First-principles data

1. Cd2Be2S3Se (space group R3m): r²SCAN lattice constant a 3.819 Å, lattice constant c 38.70 Å, density 4.260 g/cm³, mean distance to the nearest neighbour 2.287 Å, shortest distance from Se to its first shell of neighbours 2.210 Å, longest distance from Se to its first shell of neighbours 2.319 Å